{"formula": "non-crystalline In₂O₃", "case": "reaction In-O + H2 → In-H + H-O of one molecule with one In-O bond, at one 2.11 Å bond picked as typical, with the attacked In bonded to 5 O, and the leaving O to 4 In at angles of 99°, 117° and 126° to the bond", "xc": "PBE0-D3(BJ) on r2SCAN+rVV10 geometries", "remark": "barely checked against measurements; a learned potential made the glass; other bonds change too; probably about 0.2 eV too low, to judge by coupled cluster on molecules; the search is unsure in glasses with a metal; reducing the cations instead may be far more favourable", "transition-state energy (relative to the free gas and the empty glass) [eV]": 1.79, "activation barrier (from the molecule's lowest state beside the bond) [eV]": 0.41}
{"formula": "reaction N2H4* → 2 NH2* on Ir(211) precovered with 1.6 (MeCp) per nm²", "case": "1.82 nm² cell", "xc": "optB88-vdW//rev-vdW-DF2", "remark": "not checked against measurements", "reaction energy (each species adsorbed separately) [eV]": -2.51}
{"formula": "Al(N(CH₃)₂)2(Me-amd) adsorbate on the (Al,Co)-terminated CoAl(110) slab", "case": "Me-amd: N,N'-dimethylacetamidinate", "xc": "detailed balance with unit sticking on r2SCAN+rVV10//rev-vdW-DF2", "remark": "the same calculation in rev-vdW-DF2 missed its lab check on binding energies; the slab's lower magnetic state isn't used", "log10 of the desorption rate constant in s⁻¹ (300 °C)": 0.9}
{"formula": "B-diniobium pentoxide", "case": "iron at an interstitial site (Feᵢ)", "xc": "r²SCAN", "remark": "this charge state isn't settled", "Bader charge of the Fe atom (defect charge +4) [e]": 1.83}
{"formula": "sinoite (disilicon dinitride oxide)", "case": "oxygen–nitrogen complex (ON–NO), charge -1, spin 1/2, about C1 symmetry, nucleus: N with 2 Si at 1.61 to 1.62 Å, part of the defect, 4.41 Å from the atom with the most spin", "xc": "r2SCAN on HSE06 geometries", "remark": "this charge is never the stable one", "quadrupole coupling eQVzz/h of ¹⁴N [MHz]": 0.84, "net spin on the atom (in its Voronoi cell) [electrons]": 0.002}
{"formula": "amorphous phase of In-Ga-Zn-O with 1:2:1 cation stoichiometry", "case": "O atom (bonded to 2 In and 2 Ga at 1.87 to 2.38 Å), defect-free, quenched sample 5", "xc": "r²SCAN", "remark": "such values missed their lab check; a learned potential made the glass", "quadrupole coupling C_Q of ¹⁷O [MHz]": 2.47, "field-gradient asymmetry η": 0.61}
{"formula": "Ru(0001)-p(2×2)-O (θ = 1/4, hcp sites)", "case": "C atom (bonded to 3 H and C; one of 8 alike) of intact adsorbed Hf(NEt2)4, coverage 0.57 per nm²", "xc": "PBEsol ΔSCF on r2SCAN+rVV10 geometries", "remark": "not checked against measurements; the hole is probably overscreened in this small cell; a charge-transfer final state, so the main line may lie higher", "core-level C 1s binding-energy shift (relative to C bonded to 3 H and C in gaseous Hf(NEt2)4, after adding the adsorbate-free surface's work function) [eV]": 0.36}
{"formula": "ordered Hf₀.₅Zr₀.₅O₂", "sg": "Pc, monoclinic", "case": "tantalum–lanthanum complex (TaHf–LaHf), polar orthorhombic phase, Hf and Zr in alternate (001) planes, charge -1, spin 1/2, about C1 symmetry, nucleus: O with 1 Hf at 2.12 Å, 2 Zr at 2.15 to 2.23 Å and 1 Ta at 2.23 Å, 2.23 Å from the atom with the most spin", "xc": "DD-PBE0 on HSE06 geometries", "isotropic ¹⁷O hyperfine coupling a [MHz]": 0.03, "axial ¹⁷O hyperfine coupling b (A∥ = a + 2b) [MHz]": -3.29, "quadrupole coupling eQVzz/h of ¹⁷O [MHz]": -0.70, "net spin on the atom (in its Voronoi cell) [electrons]": 0.035}
{"formula": "hydroxylated m-ZrO₂(001) with 7.5 bridging OH per nm²", "case": "reaction O-H* + TaCl5 → O-TaCl4* + HCl (first ligand exchange), 1.07 nm² cell", "xc": "r2SCAN+rVV10", "remark": "this method missed its lab check on barriers; a higher saddle may lie on the way; a lower path may exist; the path ends above the lowest product, and the step's own rise may be far lower; the saddle may be that of another motion", "overall barrier (largest rise from any state to a later one, desorption included) [eV]": 1.75}
{"formula": "N₂H₄(ads) → NH₂NH(ads) + H(ads) on Mo(110) at a CH₂CHCHCH₂ precoverage of 1.8 nm⁻²", "case": "1.12 nm² cell", "xc": "rev-vdW-DF2", "remark": "the layer has a lower arrangement that the search missed", "N-H distance in the transition state (breaking bond) [Å]": 1.39, "magnitude of the transition state's imaginary frequency (rigid slab) [cm-1]": 1343, "net Bader charge on the adsorbate in the transition state [e]": -0.41, "zero-point correction to the forward barrier [eV]": -0.22}
{"formula": "the reaction Me-amd* → CH3NC(CH3)NCH2* + H* on Al/Ru-terminated RuAl(110)", "case": "Me-amd: N,N'-dimethylacetamidinate", "xc": "r2SCAN+rVV10//rev-vdW-DF2", "remark": "the same calculation in rev-vdW-DF2 missed its lab check; the slab's lower magnetic state isn't used", "activation barrier from the adsorbed reactant [eV]": 0.38}
{"formula": "clean Rh(111)", "case": "ordered monolayer of the carboxylic acid C12H24O2 (R-COOH → RCOO* + ½ H2, R = undecyl), 4.02 molecules per nm², 1 per cell", "xc": "BEEF-vdW on rev-vdW-DF2 geometries", "remark": "not checked against measurements", "reaction energy per molecule (from the uncoated surface and the gas, negative if favourable) [eV]": -1.29, "work function of the uncoated surface [eV]": 5.36}
{"formula": "hydroxylated h-La₂O₃(0001) with 10.0 OH nm⁻²", "case": "N atom (in C8H20N2OTa; bonded to C and Ta; accepting an H bond from O) of the adsorbed product of the step O-Ta(NtBu)(NEt2)2* + H2O → O-Ta(NtBu)(NEt2)(OH)* + HNEt2 (earlier: Ta(NtBu)(NEt2)3 binds at O-H and loses NEt2 as HNEt2), coverage 0.83 per nm²", "xc": "r2SCAN ΔSCF on r2SCAN+rVV10 geometries", "remark": "not checked against measurements; one of several forms of this termination; the surface is metastable, as it has a lower form; the product may have lower forms; a little less sure, as it converged slowly", "core-level N 1s binding-energy shift (relative to N bonded to C and Ta in gaseous Ta(NtBu)(NEt2)3) [eV]": -1.70, "final-state (screening) part of the N 1s shift (relative to N bonded to C and Ta in gaseous Ta(NtBu)(NEt2)3) [eV]": -0.78}
{"formula": "amorphous In-Ga-Zn oxide (In:Ga:Zn = 2:1:2)", "case": "Zn atom (bonded to 4 O; 3.95 Å from the defect) at an O vacancy holding one H (charge -1; as H on metal; the missing O was bonded to 1 In, 1 Ga and 1 Zn; nearest metals Ga at 1.5 Å, Zn at 1.9 Å, In at 2.0 Å, Zn at 3.4 Å and Zn at 3.7 Å)", "xc": "LAK on r2SCAN geometries", "remark": "such values missed their lab check; a learned potential made the glass; it may ionize in a larger cell; metals trap two of the electrons, and in HSE06 such forms are almost never as stable as charge +1", "quadrupole coupling C_Q of ⁶⁷Zn [MHz]": -25.0}
{"formula": "Zn_3 on NH-terminated TiN(111), NH filling every site of the next N layer", "case": "lowest form found, unreacted with the surface", "xc": "r2SCAN+rVV10", "remark": "this method missed its lab check; an idealized termination", "binding energy per atom against isolated adatoms (positive if bound) [eV]": 0.20, "energy to detach one atom as an isolated adatom [eV]": 0.46, "energy per atom relative to the bulk metal [eV]": 1.28, "binding energy per atom against free atoms (positive if bound) [eV]": 0.40}
{"formula": "zirconium(III) nitride", "sg": "Fm-3m, cubic", "case": "in uniaxial strain normal to (110), lateral lattice held", "xc": "r²SCAN", "volume change (at 1.2% tensile strain) [%]": 1.2, "volume change (at 3% tensile strain) [%]": 3.0, "volume change (at 6% tensile strain) [%]": 6.0, "volume change (at 9% tensile strain) [%]": 9.0, "volume change (at 12% tensile strain) [%]": 12.0, "volume change (at 15% tensile strain) [%]": 15.0}
{"formula": "a-GaZnO (Ga:Zn = 5:1)", "case": "O atom (bonded to 3 Ga; 3.75 Å from the defect) at interstitial H (charge -1; as H on metal; nearest metals Zn at 1.7 Å, Ga at 1.7 Å, Zn at 2.8 Å, Ga at 3.1 Å and Ga at 3.1 Å)", "xc": "LAK on r2SCAN geometries", "remark": "such values missed their lab check; a learned potential made the glass; usually not the lowest form at this charge; the sign means little, as η is near 1", "quadrupole coupling C_Q of ¹⁷O [MHz]": 5.01}
{"formula": "hydroxylated wurtzite ZnO(0001), with 5.6 bridging OH per nm²", "case": "surface O atom (bonded to H and Zn, and to B of the adsorbate; donating an H bond to O; 0.6 Å above the adsorbate-free surface's top heavy atom) beside reacted B2H6 (rearranged), coverage 0.92 per nm²", "xc": "PBEsol ΔSCF on r2SCAN+rVV10 geometries", "remark": "its lab check passed, but had no case like this; the slab has an unscreened polarization field; the slab's own field lowers the top's lines by roughly 0.2 eV against the substrate's; other products may be lower", "core-level O 1s binding energy (from the vacuum level of the adsorbate-free surface, calibrated to one measured line) [eV]": 534.80, "core-level O 1s binding-energy shift (relative to the substrate's own line) [eV]": 1.28}
{"formula": "reaction Mo(N(CH3)2)4(g) + 5 NH3(g) → MoN(s) + 8 HCN(g) + 31/2 H2(g)", "xc": "RPBE//rev-vdW-DF2", "remark": "this method missed its lab check, putting depositions too far uphill", "electronic reaction energy [eV]": 15.03, "reaction free energy with each gas at 1 bar (200 °C) [eV]": 0.38, "reaction free energy with each gas at 1 bar (300 °C) [eV]": -1.92, "reaction free energy with each gas at 1 bar (400 °C) [eV]": -4.26}
{"formula": "scission by aqueous OH⁻ of the Zr–N bond in a Zr(OH)₃-NHZr(OH)₃ cluster modeling the oxidized surface of zirconium nitride", "case": "3 further explicit waters, etchant at 1 mol/L, hydrolysis", "xc": "LC-ωPBE-D3(BJ)/SMD//B3LYP-D4", "remark": "this method missed its lab check; the metal has fewer neighbors than in many solids, so may react far more easily than its film; the metal may hold too few waters; ωB97M-V's barriers on metals are below measured ones; forms with a further bridge, which can be much lower, were left out", "Gibbs energy barrier at 25 °C (largest rise from the reactants or any minimum reached first) [kJ/mol]": 61.0, "log10 of the Eyring rate per bond in s⁻¹ (25 °C, 1 mol/L of etchant)": 2.1}
{"formula": "aluminium nitride", "sg": "P6₃mc, hexagonal", "case": "germanium on the aluminum site at the undissociated basal-plane screw dislocation, Burgers vector 1/3⟨11-20⟩, line along ⟨11-20⟩, core structure: shuffle set, in the middle of a six-membered ring, one defect per 12.4 Å of line", "xc": "r²SCAN", "distance from Ge to its nearest atom (at the core, charge +1) [Å]": 1.85, "Löwdin charge of Ge (at the core, charge +1) [e]": 1.25, "distance of its best site from the core's centre (charge +1) [Å]": 3.9, "excess Voronoi volume of its best site in the clean core (charge +1) [%]": 0.2}
{"formula": "3C-carborundum", "case": "nickel-for-carbon substitution (NiC), charge +2, Ni relaxed off the site, like an interstitial beside a vacancy", "xc": "r2SCAN + T-matrix", "remark": "not checked against measurements; the defect's scattering is probably a little low; a charged defect's resonance can depend on the cell's size", "lowest resonant phonon-scattering frequency (sharp or broad, from the scattering phase shifts) [THz]": 3.6}
{"formula": "adsorbate-free β-Si₃N₄(0001) surface", "case": "band of the C-H stretch of CH3 bonded to Si (the lower in wavenumber of 2 such; one mode per cell) at the reacting site after the step SiMe3(NMe2) → SiMe3* + NMe2*, 1.5 nm² cell", "xc": "GGA-PBEsol", "remark": "not checked against measurements; the product may have lower forms; rough, from few k-points", "infrared intensity (per cell, summed over both in-plane directions) [km/mol]": 9.9}
{"formula": "calcium monosilicide", "sg": "Cmcm, orthorhombic", "case": "vacancy–oxygen complex (V(Ca)–Oᵢ), in a hole beside the vacant site", "xc": "r2SCAN + defect scattering theory", "remark": "not checked against measurements", "residual resistivity in the dilute limit (averaged over directions) [μΩ cm per at.%]": 64.1, "residual resistivity in the dilute limit (along a) [μΩ cm per at.%]": 75.0, "residual resistivity in the dilute limit (along b) [μΩ cm per at.%]": 77.7, "residual resistivity in the dilute limit (along c) [μΩ cm per at.%]": 39.7}
{"formula": "clean (0001) face of α-phase Al₂O₃", "case": "band of the antisymmetric C-H stretch of CH3 bonded to N (mixed with the antisymmetric C-H stretch of CH3 bonded to Si; the higher in wavenumber of 2 such; 2 modes per cell) at the reacting site after the step SiMe2(NMe2)2 → SiMe2(NMe2)* + NMe2*, 1.4 nm² cell", "xc": "GGA-PBEsol", "remark": "not checked against measurements; other bonds also changed, which the equation doesn't show; the product may have lower forms", "infrared intensity (per cell, field normal to the surface) [km/mol]": 0.2}
{"formula": "amorphous phase of In-Ga-Zn-O with 2:1:3 cation stoichiometry", "case": "Ga atom (bonded to 5 O; 2.51 Å from the defect) at interstitial H (charge -1; as a hydroxyl; nearest metals Zn at 2.4 Å, Zn at 2.5 Å, Ga at 2.5 Å, In at 2.8 Å and Ga at 3.0 Å)", "xc": "r²SCAN", "remark": "such values missed their lab check; a learned potential made the glass; metals trap two of the electrons, and in HSE06 such forms are almost never as stable as charge +1; includes a lasting rearrangement of the glass", "quadrupole coupling C_Q of ⁷¹Ga [MHz]": 13.3, "field-gradient asymmetry η": 0.14}
{"formula": "the product complex of the gas-phase ligand exchange TaHCl4 + AlH3 → TaH2Cl3 + AlH2Cl", "case": "singlet", "xc": "PBE0-D3(BJ)//ωB97X-D3(BJ)", "remark": "not checked against measurements", "enthalpy at 298 K relative to the separated reactants [kJ/mol]": -162.4}
{"formula": "wurtzite GaN", "sg": "P63mc", "case": "Al on Ga's site next to P on N's site, net spin 1 μB at charge +1 and 0 μB at charge 0", "xc": "r2SCAN + one-dimensional multiphonon theory with HSE06 coupling", "remark": "the pair isn't bound at some charges; one charge would lose its carrier to a band; depends on the cell's size; such values missed their lab check badly, and real capture can be far faster", "direct multiphonon capture cross-section at 300 K (hole capture at charge 0) [cm²]": 2.5e-16}
{"formula": "amorphous In-Ga-Zn oxide (In:Ga:Zn = 4:1:1)", "case": "In atom (with a share of the trapped electrons; neighbours O at 2.06, 2.21, 2.25 and 2.29 Å; nearest metal In at 2.87 Å; 1.88 Å from the defect) at an O vacancy (charge 0; the missing O was bonded to 3 In and 1 Zn; nearest metals In at 1.9 Å, In at 2.2 Å, Zn at 2.5 Å, In at 2.6 Å and Ga at 3.2 Å)", "xc": "LAK ΔSCF on r2SCAN geometries", "remark": "not checked against measurements; a learned potential made the glass", "core-level In 3d binding-energy shift (relative to its element's mean in the defect-free film) [eV]": -0.61}
{"formula": "gaseous Ti(GeH3)Cl3", "case": "name: trichloro(germyl)titanium", "xc": "binary-encounter-Bethe (BEB) theory on G0W0 levels//ωB97X-D3(BJ)", "remark": "not checked against measurements", "total electron-impact ionization cross section at 70 eV [Å²]": 18.3, "total electron-impact ionization cross section at 100 eV [Å²]": 17.5, "total electron-impact ionization cross section at 200 eV [Å²]": 13.4, "total electron-impact ionization cross section at 500 eV [Å²]": 7.69, "total electron-impact ionization cross section at 1000 eV [Å²]": 4.61}
{"formula": "4-atom Ni cluster on θ-TaN(0001) terminated by one monolayer of NH in the next N positions", "case": "lowest flat-lying form", "xc": "GGA-PBEsol", "remark": "the flat form may be barely stable, or a saddle; an idealized termination", "shortest Ni-Ni distance within the cluster [Å]": 2.41, "shortest distance to a surface N atom [Å]": 1.80, "net Bader charge on the cluster [e]": 1.39, "net Hirshfeld spin moment on the cluster [μB]": 0.3, "adhesion energy against the free cluster frozen in this shape (positive if bound) [eV]": 7.34}
{"formula": "MoO₂(OH)-NHMoO₂OH + H₃O⁺ acid hydrolysis reaction (aq, Mo–N cleavage, cluster model of oxidized Mo nitride surface)", "case": "3 further explicit waters, etchant at 1 mol/L, hydrolysis", "xc": "LC-ωPBE-D3(BJ)/SMD//B3LYP-D4", "remark": "this method missed its lab check; includes the metal's uptake of water; the metal may hold too few waters; forms with a further bridge, which can be much lower, were left out", "Gibbs energy of the reactant complex relative to the separated reactants (25 °C) [kJ/mol]": -16.3, "Gibbs energy of the transition state relative to the separated reactants (Mo-N breaks, 25 °C) [kJ/mol]": 19.8, "Gibbs energy of the product complex relative to the separated reactants (25 °C) [kJ/mol]": -64.3}